Task: estimate the HSE06 with r²SCAN's spin-orbit shift result for monolayer zirconium nitride iodide stacked on monolayer MoTeSe.
Answer: computed band gap of the bottom layer 1.59 eV and computed band gap of the top layer 1.17 eV

Q: What does HSE06 with r²SCAN's spin-orbit shift give for MoSTe on HfNI?
A: The computed band gap of the bottom layer is 1.37 eV and the computed band gap of the top layer is 1.49 eV.

Task: estimate the HSE06 with r²SCAN's spin-orbit shift result for ZrNI on GeH.
Answer: computed band gap of the bottom layer 1.95 eV and computed band gap of the top layer 1.17 eV

Q: What does HSE06 with r²SCAN's spin-orbit shift give for Bi2Te3 on In2Se3-tet?
A: The computed band gap of the bottom layer is 1.50 eV.